1. Mg3SeS2 (Immm), Li replacing Mg, site 2a at 0 0 0: r2SCAN with HSE06 band edges (remark: further charges may be stable) (0/-) defect level above the top of the valence band 0.43 eV, (0/-) defect level below the bottom of the conduction band 2.79 eV